{"compound": "AcCsO₂", "space_group": "P6₃/mmc, #194", "method": "r2SCAN+rVV10", "B0 [GPa]": 66}
{"compound": "BaNi2(AsO4)2", "space_group": "R-3", "method": "r2SCAN", "B0 [GPa]": 70}
{"compound": "AlPt₆Co₃Nb₂₀", "space_group": "P2/m, #10", "method": "r2SCAN", "B0 [GPa]": 209}
{"compound": "ThCe₃O₈", "space_group": "Pm3̄m, #221", "method": "r2SCAN", "B0 [GPa]": 192}
{"compound": "α-MoNiO₄", "method": "r2SCAN+U+rVV10", "B0 [GPa]": 144}
{"compound": "Pb(CO3)2", "space_group": "P21/c", "method": "r2SCAN", "B0 [GPa]": 37}
{"compound": "AlCuBa", "space_group": "P2₁3, #198", "method": "r2SCAN", "B0 [GPa]": 43}
{"compound": "ZnRu₂W", "space_group": "Fm3̄m, #225", "method": "PBEsol", "B0 [GPa]": 286}